* ScTaAl4 (F-43m): r²SCAN+rVV10 near-Fermi-level density of states (DOS, window half-width ≈ 0.4 eV) 0.273 states/eV per atom
* C14 Laves phase ScTc$_{2}$: hybrid DFT (HSE06) near-Fermi-level density of states (DOS, window half-width ≈ 0.4 eV) 0.681 states/eV per atom
* MgYPt$_{2}$Si$_{2}$(11-20) surface (P-3m1, #164), d$_{slab}$ = 6.3 Å: r²SCAN+SOC E$_{vac}$ − E$_{F}$ 4.30 eV
* A15 Mo3Pt (Pm-3n): MACE-MPA-0 (machine-learned potential) shear modulus (VRH average) 74.83 GPa, Young's modulus E in the Hill approximation 207.5 GPa, second-order elastic constant C$_{11}$ 468.4 GPa, second-order elastic constant C$_{12}$ 223.2 GPa, second-order elastic constant C$_{44}$ 53.16 GPa, ν$_{H}$ 0.387
* BaAg$_{2}$Zn$_{2}$ (Fmmm, #69): DFT-PBEsol compression modulus 55 GPa
* alpha-PbO2 (Pbcn), Ga substituting for Pb, 1 in 8: hybrid DFT (HSE06) (remark: doubtful: it includes the strain energy of another functional's geometry) ΔE$_{sub}$ -0.72 eV
* CdHgTe$_{2}$(0 0 1) surface (Pnma, #62), d$_{slab}$ = 18.0 Å: DFT-PBEsol electron affinity (EA) 4.12 eV
* InGaAl4P6 (P3m1), neutral antisite Al on the In sublattice, pure-element reservoirs, 48-atom supercell: hybrid DFT (HSE06) (remark: doubtful: it includes the strain energy of another functional's geometry) formation enthalpy -1.06 eV
* SrPdIn$_{4}$ (P2$_{1}$/m, #11), Ag$_\text{Pd}$ defect, 1-in-4 replacement: SOGGA near-Fermi-level density of states (DOS, window half-width ≈ 0.4 eV) 0.384 states/eV per atom
* Rh2O3(II)-type Fe2O3 (Pbcn): r²SCANh calculated widest band gap in the vicinity of the Fermi level 1.700 eV, calculated occupied-unoccupied gap 1.700 eV, maximum site-projected spin moment 4.148 μB [measured: Fe2O3 (α): band gap = 2.1 eV (approximate, n-type); Fe2O3 (α, corundum, R-3c): ordered moment = 5 μB (for Fe, approximate, neutron diffraction)]
* K$_{2}$AgVCl$_{6}$ (P-3m1, #164), neutral Ag$_\text{K}$ defect, 30-atom supercell, referenced to the pure elements: SevenNet-0 (machine-learned potential) formation enthalpy 3.30 eV
* Mg2FeO4 (Fddd): revTPSS near-Fermi-level density of states (DOS, window half-width ≈ 0.4 eV) 0.386 states/eV per atom, spin polarization around the Fermi energy 100 %, maximum site-projected spin moment 3.260 μB